Rh2ZnH2 in I4/mmm
functional: r2SCAN
formation energy: -0.1 eV per atom

RhGeTe in Pbca
functional: r²SCAN+rVV10
formation energy: -0.5 eV per atom

RaSr3Ti4O12 in P4/mmm
functional: r²SCANh
formation energy: -3.4 eV per atom

AgTaWO6 in Pna21
functional: HSE06
formation energy: -2.1 eV per atom

Ca2MnTaO6 in P21/m
functional: r2SCAN
formation energy: -3.0 eV per atom

AcMn2O6 in P-31m
functional: r2SCAN
formation energy: -2.4 eV per atom

Ag2MnSnS4 in Pmn21
functional: r2SCAN
formation energy: -0.5 eV per atom

CaV2O6 in C2/m
functional: r²SCANh
formation energy: -2.8 eV per atom
experiment: formation enthalpy = -2329.3 kJ/mol (single crystal, 298 K)